Computed values

When an O atom (neighbours Zn at 2.05 Å (which has 4 O), In at 2.15 Å (6 O), In at 2.17 Å (6 O), In at 2.20 Å (3 O); 3.39 Å from the defect) at an O vacancy (charge 0; the missing O was bonded to 1 In and 2 Ga; nearest metals In at 1.5 Å, Ga at 1.7 Å, Ga at 2.8 Å, Zn at 3.2 Å and Zn at 3.3 Å) in amorphous indium gallium zinc oxide with an atomic ratio of In:Ga:Zn = 2:1:1 (broadened by 1 eV, energy scale aligned to the experimental peak of ZnO) is calculated with LAK with a full core hole on r²SCAN geometries (remark: such values missed their lab check; a learned potential made the glass), the O K-edge absorption threshold (taken at a cross-section of 0.25 Mb) is 531.50 eV, the normalized first moment of the O K-edge XAS spectrum over 528–548 eV is 538.22 eV, the photon energy of the 1st of 4 absorption maxima at the oxygen K edge is 533.8 eV, the hν at the 2nd of 4 O K-edge absorption maxima is 537.2 eV, the energy position of peak 3 of 4 in the O K-edge absorption spectrum is 541.2 eV and the X-ray absorption peak energy Ep (O K edge, 4th of 4 peaks) is 546.4 eV.